## rhombohedral BeZn₃Se₄(112̄0) slab (R3m), 9.7 Å film
HSE results
calculated minimum direct band gap: 3.095 eV

## gamma′-TiCo₃
r2SCAN+rVV10 results
remark: doubtful
electronic DOS in a window of about ±0.2 eV centered on the Fermi energy: 0.816 states/eV per atom
average band velocity magnitude at EF: 2.817 10⁵ m/s
spin polarisation near the Fermi level: -92.72 %
highest spin moment of any atom: 1.286 μ_B

## rhombohedral Ba₃NiO₄ (R3̄c), N_O (next to 6 Ba), 1 in 16
r²SCAN results
remark: doubtful
ΔE_sub: 5.41 eV

## tetragonal ordered GaP₀.₂As₀.₄Sb₀.₄ (I4̄m2)
r²SCAN results
CBM effective mass: 0.05 m_e

## monoclinic La₂ZnIrO₆(0 1 0) slab (P2₁/c), 5.7 Å film
vdW-DF-C09 results
conduction band minimum below the vacuum level: 4.36 eV

## tetragonal Nb₄Sn₃(1 0 1) slab (I4/mmm), 10.6 Å film
DFT-LDA results
electron work function: 3.95 eV

## monoclinic Ti₆N₅ (C2/m), neutral Vac_N (site 2 of 3), 33-atom cell
GGA-PBEsol results
electronic DOS in a window of about ±0.4 eV centered on the Fermi energy: 0.450 states/eV per atom

## tetragonal BaMgAu(1 0 1) slab (P4/nmm), 11.9 Å film
HSE results
remark: doubtful: it includes the strain energy of another functional's geometry
surface energy per unit area: 0.61 J m⁻²

## orthorhombic TiS₃ (titanium trisulfide) (Cmcm), 2D sheet, 1 layer
HISS results
calculated E_gap: 1.47 eV
measured: bulk TiS3 (P21/m): band gap = 1.3 eV

## ZrVS2Se2 (P2/m), sheet, 1 layer
rev-vdW-DF2 results
electronic DOS in a window of about ±0.2 eV centered on the Fermi energy: 0.537 states/eV per atom
spin polarisation near the Fermi level: 75.28 %
highest spin moment of any atom: 1.067 μ_B

## Mg4IrRhSn2 (P-6m2), Co substituting for Rh, 1 in 4
GGA-PBEsol results
ΔE_sub: 1.30 eV

## tetragonal Pt₁₀PbGeP₂ (I4/mmm)
HSE results
remark: doubtful: the cell and its end members may not have kept one structure
excess enthalpy over a mechanical mixture of P4/mmm Pt₅PbP and P4/mmm Pt₅GeP: 12.03 meV atom⁻¹

## orthorhombic MnFe₅Al₆ (Cmmm)
r²SCAN results
remark: doubtful: it relaxed to a cell whose proportions differ from the given one's by over 8%
electronic DOS in a window of about ±0.4 eV centered on the Fermi energy: 0.526 states/eV per atom
spin polarisation near the Fermi level: -21.72 %
highest spin moment of any atom: 3.197 μ_B

## orthorhombic Ba₂Pt₃Ga (Pmm2), neutral Baᵢ, 24-atom cell, from the pure elements
r2SCAN+SOC results
remark: doubtful: it includes the strain energy of another functional's geometry
formation energy: 1.80 eV

## rhombohedral K₂SnTeO₆ (R3), neutral Kᵢ, 40-atom cell
HSE results
calculated widest band gap in the vicinity of the Fermi level: 4.082 eV
calculated HOMO-LUMO energy gap ΔEHL: 0.000 eV

## monoclinic TaMn₂S₆ (C2/m), 2D sheet, 2 layers
r2SCAN+rVV10 results
calculated E_gap: 0.00 eV

## tetragonal HfTaSe (P4/nmm), 2D sheet, 2 layers
r2SCAN+rVV10 results
electronic DOS in a window of about ±0.2 eV centered on the Fermi energy: 0.567 states/eV per atom

## AgCNS (Pnnm), Hg substituting for Ag, 1 in 8
r²SCAN results
ΔE_sub: 1.21 eV

## cubic Ba₆HfO₈ (Fm3̄m)
SevenNet-0 (machine-learned potential) results
V/N: 21.3 Å3/atom

## orthorhombic Sr₄Ti₄O₁₁ (Pmm2)
PBEsol+DMFT results
maximum dynamically screened moment of a d shell in the paramagnetic state: 0.194 μ_B
largest instantaneous d-shell magnetic moment: 1.275 μ_B

## tetragonal Zr₂PdGe₂(1 0 0) slab (P4/mbm), 13.2 Å film
SevenNet-l3i5 (machine-learned potential) results
surface energy per unit area: 1.50 J m⁻²

## monoclinic La₂YLuO₆ (P2₁/c), Sr_La, 1 in 8
r²SCAN results
total spin magnetic moment of the cell: 0.927 μ_B
highest spin moment of any atom: 0.074 μ_B

## monoclinic Na₂ZrSe₃ (C2/m), Ca_Na (site 1 of 3), 1 in 12
GGA-PBEsol results
remark: doubtful
ΔE_sub: -1.26 eV

## MnFe2Ni (I4/mmm), (100) surface, 3.5 Å film
HISS results
electronic DOS in a window of about ±0.2 eV centered on the Fermi energy: 0.296 states/eV per atom
spin polarisation near the Fermi level: 34.59 %
highest spin moment of any atom: 4.341 μ_B

## orthorhombic Y₅Ni₂Sn (Fmmm)
AM05 results
electronic DOS in a window of about ±0.4 eV centered on the Fermi energy: 1.090 states/eV per atom

## Sc2S2Se (Immm)
HSE12s results
calculated minimum direct band gap: 2.695 eV
directional harmonic mean hole mass ⟨1/mh*⟩⁻¹: 0.349 m_e

## monoclinic In₃AlNP₃ (Cm)
GGA-PBEsol results
V/N: 21.5 Å3/atom

## orthorhombic ScTe₂ (Immm)
BEEF-vdW results
electronic DOS in a window of about ±0.2 eV centered on the Fermi energy: 0.347 states/eV per atom

## tetragonal ordered Sc₀.₇₅In₀.₂₅N(1 0 0) slab (I4/mmm), 4.5 Å film
r²SCAN results
surface energy per unit area: 1.18 J m⁻²

## tetragonal ordered Sr₀.₇₅Ca₀.₂₅FeO₃ (P4/mmm)
HSE12s results
highest spin moment of any atom: 3.845 μ_B

## monoclinic SnPtS₂Se₂ (Cm), 2D sheet, 4 layers
PET-MAD-S 1.6+D3(BJ) (machine-learned potential) results
cleaving energy: 0.36 J m⁻²

## CdZn4S5 (Cm)
r²SCAN results
unit-cell parameter a: 12.86 angstrom
lattice constant b: 3.863 angstrom
c lattice constant: 9.513 angstrom